When the reaction Ir(acac)* → Ir* + acac* on Ir(211) (acac: acetylacetonate) is calculated with rev-vdW-DF2 (remark: the saddle is mainly another motion than the bond's breaking), the Ir-O distance in the transition state (breaking bond) is 4.06 Å, the magnitude of the transition state's imaginary frequency (rigid slab) is 59 cm-1, the net Bader charge on the adsorbate in the transition state is -0.50 e and the zero-point correction to the forward barrier is -0.01 eV.